HSE06 on r²SCAN+rVV10 geometries gives Ba/Hf co-doped CaTiO3 perovskite (6 Ba replacing Ca and 6 Hf replacing Ti per 8 f.u.) (P1, one SQS, σij = 0) (remark: not checked against measurements) a calculated band gap of 4.57 eV.